DFT results

## Mg2HfGeO6 [R3]
r2SCAN results
mixing energy relative to MgGeO3 and MgHfO3 in the R-3 structure: 30.83 meV per atom